1. V7Cr6 (space group R-3m, rhombohedral), under biaxial strain of +4.5% in the (0001) plane: r²SCAN average in-plane stress (tensile positive) 12.77 GPa
2. magnesium orthotitanate (space group Imma, orthorhombic), -2.4% (010) biaxial strain, out-of-plane dimension fixed: GGA-PBEsol average in-plane stress (tensile positive) -9.036 GPa
3. fct CoPt, under biaxial strain of -2.25% in the (001) plane: HSE03 average in-plane stress (tensile positive) -3.299 GPa
4. Li14MnCuO9 (space group P3), +3% biaxial strain in the (0001) plane: r²SCAN average in-plane stress (tensile positive) 4.056 GPa